We ran SG4 on a slab cut parallel to the (10-10) plane of Sn2Ga3RhY3 (thickness t ≈ 12 Å (ordered-cell indices), Si substitution at the outermost Sn sites) and found that its work function Φ is 3.08 eV. In the lab, undoped BaSnO3 (perovskite, Pm-3m) shows a band gap of 3.1 eV. When Gd at the Ba position (Gd_Ba) in cubic barium stannate (#221) (7.14% Gd substitution) is calculated with DFT-r2SCAN, the theoretical largest Eg near the Fermi energy is 1.688 eV and the theoretical occupied-unoccupied gap is 0.000 eV. We ran r2SCAN+rVV10 on a (100)-oriented surface of RhCaSb2 (#129) (8.6-Å-thick slab) (remark: doubtful: it includes the strain energy of another functional's geometry) and found that its surface energy γ is 0.78 J/m2. When the neutral H interstitial (H_i) in FeSrO2Cl (#12) (30-atom supercell) is calculated with DFT-HSE06 (remark: not the ground state), the theoretical largest Eg near the Fermi energy is 1.490 eV, the theoretical occupied-unoccupied gap is 0.971 eV, the net μ_spin per cell is 29 μB and the largest single-site spin moment (m_max) is 4.045 μB. We ran DFT-r2SCAN on the neutral H interstitial (H_i) in Mo3Zr3N4 (#155) (40-atom supercell, referenced to the pure elements) and found that its formation energy E_f is 0.07 eV. When the (110) surface of NiAu4Zn3 (P4/mmm) (4.4 Å film) is calculated with SOGGA (remark: doubtful), the density of states within about 0.2 eV of the Fermi energy is 0.491 states/eV per atom. When PdFe4Hf (#216) is calculated with HSE12s, the density of states within about 0.4 eV of the Fermi energy is 0.544 states/eV per atom, the spin polarization near EF is -31.61 % and the largest single-site spin moment (m_max) is 3.257 μB. We ran DFT-HSE06 on neutral antisite Ir on the Zn sublattice (Ir_Zn) in ZnIrSrO5 (#15) (32-atom supercell, referenced to the pure elements) (remark: doubtful: it includes the strain energy of another functional's geometry) and found that its formation energy E_f is 2.87 eV. When a neutral Hf vacancy (V_Hf) in Al2Co2Ir2MnHf (#115) (32-atom supercell) is calculated with DFT-r2SCAN, the average nearest-neighbor outward relaxation at the defect site is -0.088 Å and the maximum atomic displacement in the host lattice is 0.240 Å. We ran DFT-HSE06 on a (100)-oriented surface of CuNa2CsS2 (#139) (7.4-Å-thick slab) (remark: doubtful: the cells may differ in a second way, such as a distortion that only some of them made, so their differences needn't come from the stated change) and found that its ionization potential (IP) is 4.36 eV. We ran r2SCAN+rVV10 on TiHfSe2Te2 (#8) and found that its density of states within about 0.2 eV of the Fermi energy is 0.209 states/eV per atom. We ran r2SCAN-L on Au substituting for Si in beta-Y2Si2O7 (C2/m) (1 in 6) and found that its net μ_spin per cell is 1 μB and its largest single-site spin moment (m_max) is 0.440 μB. We ran DFT-PBEsol on a slab cut parallel to the (110) plane of Cr2Mg2O7 (thickness t ≈ 15 Å (ordered-cell indices), S substitution at the outermost O sites) and found that its net magnetization is 0.18 μ_B/atom. We ran DFT-r2SCAN on a neutral O vacancy (V_O) (4-fold site) in Cu2RuO5 (#12) (32-atom supercell) and found that its density of states within about 0.4 eV of the Fermi energy is 0.596 states/eV per atom. When Ag at the Cu position (Ag_Cu) (site 1 of 4) in Sn2Cu9Sb (#12) (site fraction 1/36) is calculated with r2SCAN+SOC, the density of states within about 0.4 eV of the Fermi energy is 0.269 states/eV per atom. We ran DFT-r2SCAN on Nb2Rh3Zn (P4/mmm) and found that its density of states within about 0.2 eV of the Fermi energy is 0.769 states/eV per atom. We ran DFT-r2SCAN on a (100)-oriented surface of BiAu2Y2 (#127) (7.9-Å-thick slab) and found that its work function Φ is 3.72 eV. When SrPdIn (Pnma) is calculated with vdW-DF3-opt2 (remark: doubtful: it includes the strain energy of another functional's geometry), the formation energy per atom is -0.69 eV per atom. When a neutral Si vacancy (V_Si) (site 1 of 2) in Cu2Si (#189) (in the silicon-rich limit, using a cell of 27 atoms) is calculated with r2SCAN+D4, the formation energy E_f is 0.21 eV. We ran DFT-HSE06 on a (001)-oriented surface of InZnSr3 (#63) (8.5-Å-thick slab) and found that its density of states within about 0.2 eV of the Fermi energy is 0.627 states/eV per atom. We ran GW (G₀W₀@r2SCAN) on AlYGe2O7 (#5) and found that its theoretical largest Eg near the Fermi energy is 6.201 eV and its theoretical occupied-unoccupied gap is 6.201 eV. When a slab cut parallel to the (11-20) plane of dimolybdenum carbide (thickness ≈ 10 Å) is calculated with vdW-DF3-opt2, the work function Φ is 4.37 eV. When Mo2WNb (#216) is calculated with MACE-MPA-0 (machine-learned potential), the formation energy per atom is -0.06 eV per atom. We ran DFT-PBEsol on a (110)-oriented surface of GaTi2Ge3 (#38) (7.7-Å-thick slab) and found that its work function Φ is 4.31 eV.